Task: estimate the transition-state theory on PBEsol result for a single Co adatom on the V(110) surface (remark: the same calculation in r2SCAN+rVV10 missed its lab check on barriers; functionals disagree on its spin).
Answer: jump rate per path along the easiest diffusion direction at 25 °C 2.1e+06 s⁻¹, jump rate per path along the easiest diffusion direction at 100 °C 3.4e+07 s⁻¹, jump rate per path along the easiest diffusion direction at 250 °C 8.2e+08 s⁻¹ and jump rate per path along the easiest diffusion direction at 400 °C 4.8e+09 s⁻¹

Task: estimate the transition-state theory on r2SCAN+rVV10 with PBEsol's prefactor result for a single Bi adatom on W(211) (remark: this method missed its lab check on barriers; the program warned about an electronic state; the slab's magnetism may be an artefact).
Answer: jump rate per path along the easiest diffusion direction at 25 °C 1e+06 s⁻¹, jump rate per path along the easiest diffusion direction at 100 °C 1.7e+07 s⁻¹, jump rate per path along the easiest diffusion direction at 250 °C 4e+08 s⁻¹ and jump rate per path along the easiest diffusion direction at 400 °C 2.3e+09 s⁻¹

Q: What does transition-state theory on r2SCAN+rVV10 with PBEsol's prefactor give for a single H adatom on the Ti(0001) surface (remark: this method missed its lab check on barriers)?
A: The jump rate per path along the easiest diffusion direction at 25 °C is 3.1e+08 s⁻¹, the jump rate per path along the easiest diffusion direction at 100 °C is 2.8e+09 s⁻¹, the jump rate per path along the easiest diffusion direction at 250 °C is 3.5e+10 s⁻¹ and the jump rate per path along the easiest diffusion direction at 400 °C is 1.4e+11 s⁻¹.

Task: estimate the transition-state theory on RPBE with PBEsol's prefactor result for a single P adatom on Hf(0001) (remark: the same calculation in r2SCAN+rVV10 missed its lab check on barriers; the program warned about an electronic state; the slab's magnetism may be an artefact).
Answer: jump rate per path along the easiest diffusion direction at 25 °C 3.9e+09 s⁻¹, jump rate per path along the easiest diffusion direction at 100 °C 1.6e+10 s⁻¹, jump rate per path along the easiest diffusion direction at 250 °C 8.1e+10 s⁻¹ and jump rate per path along the easiest diffusion direction at 400 °C 2e+11 s⁻¹

Task: estimate the transition-state theory on PBEsol result for a single H adatom on Ir(110) (remark: the same calculation in r2SCAN+rVV10 missed its lab check on barriers; only a scale, as the barrier is under 3 kT).
Answer: jump rate per path along the easiest diffusion direction at 400 °C 1.3e+12 s⁻¹

Task: estimate the transition-state theory on PBEsol with r2SCAN+rVV10's prefactor result for a single Bi adatom on the Al(110) surface (remark: the same calculation in r2SCAN+rVV10 missed its lab check on barriers).
Answer: jump rate per path along the easiest diffusion direction at 25 °C 31 s⁻¹, jump rate per path along the easiest diffusion direction at 100 °C 4100 s⁻¹, jump rate per path along the easiest diffusion direction at 250 °C 1e+06 s⁻¹ and jump rate per path along the easiest diffusion direction at 400 °C 2.3e+07 s⁻¹

Q: What does transition-state theory on r2SCAN+rVV10 give for an isolated P adatom on a 1T-HfS2 monolayer (remark: this method missed its lab check on barriers; the prefactor is assumed, and may be tenfold off)?
A: The jump rate per path along the easiest diffusion direction at 25 °C is 170000 s⁻¹, the jump rate per path along the easiest diffusion direction at 100 °C is 6.9e+06 s⁻¹, the jump rate per path along the easiest diffusion direction at 250 °C is 5.3e+08 s⁻¹ and the jump rate per path along the easiest diffusion direction at 400 °C is 6.2e+09 s⁻¹.

Q: What does transition-state theory on RPBE with PBEsol's prefactor give for a single Zr adatom on the Rh(111) surface (remark: the same calculation in r2SCAN+rVV10 missed its lab check on barriers)?
A: The jump rate per path along the easiest diffusion direction at 25 °C is 5.5e+07 s⁻¹, the jump rate per path along the easiest diffusion direction at 100 °C is 4.7e+08 s⁻¹, the jump rate per path along the easiest diffusion direction at 250 °C is 5.3e+09 s⁻¹ and the jump rate per path along the easiest diffusion direction at 400 °C is 2e+10 s⁻¹.

Q: What does transition-state theory on r2SCAN+rVV10 give for a single Cu adatom on the Os(0001) surface (remark: this method missed its lab check on barriers; only a scale, as the barrier is under 3 kT)?
A: The jump rate per path along the easiest diffusion direction at 400 °C is 1.3e+11 s⁻¹.

Task: estimate the transition-state theory on HSE06//r2SCAN+rVV10 with r2SCAN+rVV10's prefactor result for an isolated Nb atom on a single MoSe2 layer (remark: the same calculation in r2SCAN+rVV10 missed its lab check on barriers).
Answer: jump rate per path along the easiest diffusion direction at 25 °C 210 s⁻¹, jump rate per path along the easiest diffusion direction at 100 °C 28000 s⁻¹, jump rate per path along the easiest diffusion direction at 250 °C 7.1e+06 s⁻¹ and jump rate per path along the easiest diffusion direction at 400 °C 1.5e+08 s⁻¹

Task: estimate the transition-state theory on rev-vdW-DF2 with r2SCAN+rVV10's prefactor result for a single Ta adatom on monolayer h-BN under 1.5% of biaxial tension (remark: the same calculation in r2SCAN+rVV10 missed its lab check on barriers; functionals disagree on its spin; only a scale, as the barrier is under 3 kT).
Answer: jump rate per path along the easiest diffusion direction at 250 °C 2.4e+10 s⁻¹ and jump rate per path along the easiest diffusion direction at 400 °C 4.6e+10 s⁻¹

Q: What does transition-state theory on r2SCAN+rVV10 give for a single Bi adatom on the Mo(211) surface (remark: this method missed its lab check on barriers; the slab's magnetism may be an artefact)?
A: The jump rate per path along the easiest diffusion direction at 25 °C is 45000 s⁻¹, the jump rate per path along the easiest diffusion direction at 100 °C is 1.4e+06 s⁻¹, the jump rate per path along the easiest diffusion direction at 250 °C is 7.1e+07 s⁻¹ and the jump rate per path along the easiest diffusion direction at 400 °C is 6.2e+08 s⁻¹.

Q: What does transition-state theory on r2SCAN+rVV10 give for a single F adatom on the Ag(100) surface (remark: this method missed its lab check on barriers)?
A: The jump rate per path along the easiest diffusion direction at 25 °C is 8.1e+08 s⁻¹, the jump rate per path along the easiest diffusion direction at 100 °C is 3.8e+09 s⁻¹, the jump rate per path along the easiest diffusion direction at 250 °C is 2.2e+10 s⁻¹ and the jump rate per path along the easiest diffusion direction at 400 °C is 5.9e+10 s⁻¹.

Q: What does transition-state theory on r2SCAN+rVV10 with PBEsol's prefactor give for a single Ga adatom on the Ru(10-10) surface (remark: this method missed its lab check on barriers; the program warned about an electronic state; the slab's magnetism may be an artefact)?
A: The jump rate per path along the easiest diffusion direction at 25 °C is 960000 s⁻¹, the jump rate per path along the easiest diffusion direction at 100 °C is 2.4e+07 s⁻¹, the jump rate per path along the easiest diffusion direction at 250 °C is 9.4e+08 s⁻¹ and the jump rate per path along the easiest diffusion direction at 400 °C is 7.2e+09 s⁻¹.

Q: What does transition-state theory on r2SCAN+rVV10 give for a single O adatom on the Au(111) surface (remark: this method missed its lab check on barriers)?
A: The jump rate per path along the easiest diffusion direction at 25 °C is 13000 s⁻¹, the jump rate per path along the easiest diffusion direction at 100 °C is 740000 s⁻¹, the jump rate per path along the easiest diffusion direction at 250 °C is 7.5e+07 s⁻¹ and the jump rate per path along the easiest diffusion direction at 400 °C is 9.8e+08 s⁻¹.

Q: What does transition-state theory on RPBE with rev-vdW-DF2's prefactor give for an individual sodium atom on otherwise adsorbate-free W2N(001) with a tetragonal β-Mo2N-type lattice (remark: the same calculation in r2SCAN+rVV10 missed its lab check on barriers; the surface is metastable, as it has a lower form)?
A: The jump rate per path along the easiest diffusion direction at 25 °C is 1.2e+10 s⁻¹ and the jump rate per path along the easiest diffusion direction at 100 °C is 3.5e+10 s⁻¹.

Task: estimate the transition-state theory on PBEsol with r2SCAN+rVV10's prefactor result for a single Ta adatom on Cu(111) under 3% of biaxial tension (remark: not checked against measurements; only a scale, as the barrier is under 3 kT).
Answer: jump rate per path along the easiest diffusion direction at 25 °C 1.5e+11 s⁻¹, jump rate per path along the easiest diffusion direction at 100 °C 2.6e+11 s⁻¹, jump rate per path along the easiest diffusion direction at 250 °C 4.8e+11 s⁻¹ and jump rate per path along the easiest diffusion direction at 400 °C 6.7e+11 s⁻¹

Q: What does transition-state theory on RPBE with rev-vdW-DF2's prefactor give for a V adatom on bare RuAl(110) (remark: the same calculation in r2SCAN+rVV10 missed its lab check on barriers; functionals disagree on its spin)?
A: The jump rate per path along the easiest diffusion direction at 25 °C is 7.5e-06 s⁻¹, the jump rate per path along the easiest diffusion direction at 100 °C is 0.033 s⁻¹, the jump rate per path along the easiest diffusion direction at 250 °C is 490 s⁻¹ and the jump rate per path along the easiest diffusion direction at 400 °C is 99000 s⁻¹.

Q: What does transition-state theory on PBEsol with r2SCAN+rVV10's prefactor give for a Nb adatom on bare AlN(10-10) (remark: the same calculation in r2SCAN+rVV10 missed its lab check on barriers; assumes that the spin changes freely along the path; functionals disagree on its spin)?
A: The jump rate per path along the easiest diffusion direction at 25 °C is 0.023 s⁻¹, the jump rate per path along the easiest diffusion direction at 100 °C is 16 s⁻¹, the jump rate per path along the easiest diffusion direction at 250 °C is 28000 s⁻¹ and the jump rate per path along the easiest diffusion direction at 400 °C is 1.7e+06 s⁻¹.

Task: estimate the transition-state theory on rev-vdW-DF2 result for a single Pt adatom on diamond(111), with one H on each top C atom (remark: the same calculation in r2SCAN+rVV10 missed its lab check on barriers; it has partly or wholly broken a bond of the surface; the prefactor is assumed, and may be tenfold off).
Answer: jump rate per path along the easiest diffusion direction at 25 °C 1.9e-14 s⁻¹, jump rate per path along the easiest diffusion direction at 100 °C 5.2e-09 s⁻¹, jump rate per path along the easiest diffusion direction at 250 °C 0.0086 s⁻¹ and jump rate per path along the easiest diffusion direction at 400 °C 26 s⁻¹

Q: What does transition-state theory on rev-vdW-DF2 with r2SCAN+rVV10's prefactor give for a single Zn atom adsorbed on bare Ge(100) in the p(2×2) asymmetric-dimer reconstruction (remark: the same calculation in r2SCAN+rVV10 missed its lab check on barriers)?
A: The jump rate per path along the easiest diffusion direction at 25 °C is 530000 s⁻¹, the jump rate per path along the easiest diffusion direction at 100 °C is 1.3e+07 s⁻¹, the jump rate per path along the easiest diffusion direction at 250 °C is 4.6e+08 s⁻¹ and the jump rate per path along the easiest diffusion direction at 400 °C is 3.4e+09 s⁻¹.

Q: What does transition-state theory on rev-vdW-DF2 with r2SCAN+rVV10's prefactor give for a single Au adatom on bare GaAs(110) (remark: the same calculation in r2SCAN+rVV10 missed its lab check on barriers; only a scale, as the barrier is under 3 kT)?
A: The jump rate per path along the easiest diffusion direction at 25 °C is 6.5e+10 s⁻¹, the jump rate per path along the easiest diffusion direction at 100 °C is 1.2e+11 s⁻¹, the jump rate per path along the easiest diffusion direction at 250 °C is 2.3e+11 s⁻¹ and the jump rate per path along the easiest diffusion direction at 400 °C is 3.4e+11 s⁻¹.

Q: What does transition-state theory on r2SCAN+rVV10 give for a single Ta adatom on Pt(111) with both in-plane lattice constants reduced by 1.5% (remark: not checked against measurements; the program warned about an electronic state; only a scale, as the barrier is under 3 kT)?
A: The jump rate per path along the easiest diffusion direction at 400 °C is 2.3e+11 s⁻¹.

Q: What does transition-state theory on PBEsol with r2SCAN+rVV10's prefactor give for an isolated H adatom on a 1T-SnS2 monolayer (remark: the same calculation in r2SCAN+rVV10 missed its lab check on barriers)?
A: The jump rate per path along the easiest diffusion direction at 25 °C is 4e+09 s⁻¹, the jump rate per path along the easiest diffusion direction at 100 °C is 1.8e+10 s⁻¹, the jump rate per path along the easiest diffusion direction at 250 °C is 1.1e+11 s⁻¹ and the jump rate per path along the easiest diffusion direction at 400 °C is 3e+11 s⁻¹.